Calculated properties

Ta at the Σ5 (001) twist boundary in body-centred cubic Mo, solute concentration at the boundary of 1 atom/0.99 nm²
functional: RPBE
remark: the same calculation in r2SCAN missed its lab check
min E_seg vs. substitutional solute in bulk Mo (E_seg < 0: segregation favored): -0.05 eV